Calculated properties

According to PBEsol, Ag5Cu2 (I4/mmm) has a mean density of states in a window of roughly ±0.2 eV centred on EF of 0.278 states/eV per atom, a G_VRH of 37.37 GPa, an isotropic Young's modulus in the Voigt–Reuss–Hill (VRH) scheme of 102.2 GPa, a stiffness matrix element C11 of 180.8 GPa, a stiffness matrix element C12 of 85.32 GPa and a stiffness matrix element C13 of 120.0 GPa.
At the HSE06 level, GaPd2Ba (10-10) (R-3m, No. 166) (7.6 Å thick layer) (remark: doubtful) shows a mean density of states in a window of roughly ±0.2 eV centred on EF of 0.513 states/eV per atom.
According to vdW-DF-C09, a 2D sheet of W3Ta2S10 (Cm, No. 8) (2 ML) has a mean density of states in a window of roughly ±0.2 eV centred on EF of 0.323 states/eV per atom.
According to r2SCAN+rVV10, the (100) surface of WCrB (Pnma) (8.8 Å film) has a mean density of states in a window of roughly ±0.2 eV centred on EF of 0.643 states/eV per atom.
According to WC, a (001) film of Nb2Ru (about 10 Å thick, with Ta for the outermost Nb) has a mean density of states in a window of roughly ±0.2 eV centred on EF of 1.391 states/eV per atom.
At the HISS level, Sr2Pt2Sn (C2/c) shows a mean density of states in a window of roughly ±0.2 eV centred on EF of 0.402 states/eV per atom.
At the r2SCAN level, SnPd (10-10) (P63/mmc, No. 194) (3.5 Å thick layer) shows a mean density of states in a window of roughly ±0.2 eV centred on EF of 0.564 states/eV per atom.
At the r2SCAN level, Al3ZnTi2 (100) (Cmmm, No. 65) (3.8 Å thick layer) shows a mean density of states in a window of roughly ±0.2 eV centred on EF of 1.095 states/eV per atom.